Computed values

formula & space group & system & method & mean distance from B to 2 O neighbours (for the defect's B) [Å] \\
\hline
α-quartz SiO$_{2}$ & P3$_{2}$21, #154 & complex of lithium in an interstitial position and a boron-on-silicon substitution, q = 0, point group C1, approximately C2 & HSE06 at r2SCAN's lattice & 1.434 \\